We ran r²SCAN0 on Rb2HgF4 [I4/mmm, no. 139] and found that its V/N is 20.3 A^3/atom.